Within AM05, hafnium(IV) sulfide (C2/m, No. 12) (remark: doubtful: it includes the strain energy of another functional's geometry) is found to have a ΔH_f of -1.4 eV per atom.

AgLiTe (Cmme, No. 67) was studied in PET-OMat-S+D3(BJ) (machine-learned potential) (remark: doubtful: it relaxed to a cell whose proportions differ from the given one's by over 8%), where its ΔH_f equals -0.4 eV per atom.

Sn2CdHgSb4 (I-4, No. 82) was studied in rev-vdW-DF2, where its ΔH_f equals 0.0 eV per atom.

ordered Mg0.25Zn1.75Si (P-43m, No. 215) was studied in PET-OMat-S (machine-learned potential), where its ΔH_f equals 0.1 eV per atom.

YK2O6Cl (Fm-3m, No. 225) was studied in r²SCAN+D3(BJ)-ATM, where its ΔH_f equals -1.2 eV per atom.

HgMg3S3Se (Cm, No. 8) was studied in LDA, where its ΔH_f equals -1.1 eV per atom.

RbO2Cl (C2/c, No. 15) was studied in MACE-MPA-0 (machine-learned potential) (remark: doubtful: it relaxed to a cell whose proportions differ from the given one's by over 8%), where its ΔH_f equals -0.9 eV per atom.

Within r²SCAN+D4, SrP4 (P21/c) is found to have a ΔH_f of -0.6 eV per atom.

ZnMgP (C2/m, No. 12) was studied in PET-OMat-S (machine-learned potential), where its ΔH_f equals -0.3 eV per atom.

AlInMg5 (P4/mmm, No. 123) was studied in LDA (remark: doubtful: it includes the strain energy of another functional's geometry), where its ΔH_f equals 0.0 eV per atom.

Within r2SCAN, In2Sc2YN5 (I4/mmm, No. 139) is found to have a ΔH_f of -1.2 eV per atom.

Within PBEsol, PtSnS (Pca21) is found to have a ΔH_f of -0.6 eV per atom.

Within PBEsol, Zn2NaKSb2 (P-3m1, No. 164) is found to have a ΔH_f of -0.3 eV per atom.

IrV6Ge (Pm-3, No. 200) was studied in r2SCAN, where its ΔH_f equals -0.5 eV per atom.

Within r²SCAN+D3(BJ)-ATM, In6Cd2Sr2O12Te (Fmm2, No. 42) (remark: doubtful: it includes the strain energy of another functional's geometry) is found to have a ΔH_f of -1.7 eV per atom.

MoSiGe (P3212) was studied in BEEF-vdW, where its ΔH_f equals -0.2 eV per atom.